Computed values

We ran r2SCAN+SOC on the (010) surface of Nb5Te (Cmmm) (6.9 Å film) (remark: doubtful: it includes the strain energy of another functional's geometry) and found that its E_surf is 2.91 J/m2. When the (10-10) surface of TiNb2C (P63/mmc) (10.6 Å film) is calculated with r2SCAN+SOC (remark: doubtful: it includes the strain energy of another functional's geometry), the E_surf is 2.67 J/m2.